First-principles data

polar o-HfO2 co-doped on the cation sublattice with Sc (12.5%) and Mo (6.25%), zero stress, one Hf26Sc4Mo2O64 special quasirandom structure (SQS) | r2SCAN+rVV10 | effective coordination number (ECN) of Sc 6.4 | average first-shell bond length of Sc 2.148 angstrom | effective coordination number (ECN) of Hf 6.6 | average first-shell bond length of Hf 2.125 angstrom | effective coordination number (ECN) of Mo 5.4 | average first-shell bond length of Mo 1.917 angstrom
antipolar orthorhombic (Pbca) HfO2 with Sc on 9.38% of the cation sites and P on 9.38% of the cation sites, stress-free, one quasi-random Hf26Sc3P3O64 cell | r2SCAN+rVV10 | effective coordination number (ECN) of Sc 6.4 | average first-shell bond length of Sc 2.165 angstrom | effective coordination number (ECN) of Hf 6.4 | average first-shell bond length of Hf 2.116 angstrom | effective coordination number (ECN) of P 4.0 | average first-shell bond length of P 1.557 angstrom